Crystal; Case; Functional; Minimum Al–C distance between central atom and ligand [Å]; Longest center-to-ligand Al–C distance [Å]; θ_min(C–Al–C) [degrees]; Maximum C-Al-C angle [degrees]; Smallest C-Al-C2H4 angle [degrees]; Largest C-Al-C2H4 angle [degrees]
gaseous AlMe3(C2H4)⁺; doublet, cation of: (ethylene)trimethylaluminium; ωB97X-D3(BJ); 1.926; 2.504; 100; 142; 102; 104